DFT results

HISS+SOC predicts that Ca₂Ag₃Sn (R3̄m, No. 166) has an electronic density of states near the Fermi level (within about 0.2 eV) of 0.371 states/eV per atom. LDA predicts that TiB₃N₄ (Pm, No. 6) has an electronic density of states near the Fermi level (within about 0.2 eV) of 0.202 states/eV per atom. SCAN+rVV10 predicts that LaMg (Imma, No. 74) has an electronic density of states near the Fermi level (within about 0.2 eV) of 0.838 states/eV per atom and a mean magnitude of the group velocity on the Fermi surface of 3.680 10⁵ m/s. rev-vdW-DF2 gives Zn₆Ag₂B (Fm3̄m, No. 225) (remark: doubtful) an electronic density of states near the Fermi level (within about 0.2 eV) of 0.363 states/eV per atom. r²SCAN+SOC gives LaRh₃Ga₂ (P6/mmm, No. 191) (remark: doubtful) an electronic density of states near the Fermi level (within about 0.2 eV) of 0.559 states/eV per atom. HSE06 gives nickel monosilicide (Immm, No. 71) (remark: doubtful: it relaxed to a cell whose proportions differ from the given one's by over 8%) an electronic density of states near the Fermi level (within about 0.2 eV) of 0.263 states/eV per atom and a mean magnitude of the group velocity on the Fermi surface of 7.055 10⁵ m/s. HSE06 predicts that WMoSiGe₃ (Amm2, No. 38) has an electronic density of states near the Fermi level (within about 0.2 eV) of 0.066 states/eV per atom. HSE12s+SOC predicts that Sc₂HfCu (P4/mmm, No. 123) (+0.5% strain applied along the [001] axis) has an electronic density of states near the Fermi level (within about 0.2 eV) of 0.912 states/eV per atom, a mean magnitude of the group velocity on the Fermi surface of 2.762 10⁵ m/s, an E_strained − E_unstrained of 0.231 meV per atom and a σ (uniaxial, tension positive) of 0.527 GPa.